[r2SCAN+rVV10] adsorbed B₂H₆ on amorphous InGaZnO₄ at an OH coverage of 6.9 groups per nm², coverage 0.86 per nm², intact (remark: one small patch, and a learned potential made the glass; the surface is metastable, as it has a lower form; at best metastable, as a reacted form is lower in r2SCAN+rVV10): net Bader charge of the adsorbate = 0.02 e, vacuum level shift ΔE_vac due to adsorption = 0.03 eV
[harmonic transition-state theory on r2SCAN+rVV10//rev-vdW-DF2] BH₂OC(CH₃)(CHC(CH₃)(O))* → BHOC(CH₃)(CHC(CH₃)(O))* + H* on Ru(101̄1) (remark: the same calculation in rev-vdW-DF2 missed its lab check on barriers; further bonds break past the saddle): log10 kf(200 °C) in s⁻¹ = 13.0, log10 kf(300 °C) in s⁻¹ = 13.1, log10 kf(400 °C) in s⁻¹ = 13.1, log10 of the reverse reaction rate per site in s⁻¹ at unit coverages and 300 °C = 8.7, base-10 logarithm of the reactive sticking coefficient at 300 °C = 0.0